Calculated properties

DFT (LDA) gives InGa$_2$AlS$_6$ in R3 a hole mass (harmonic mean over directions) of 0.601 m_e.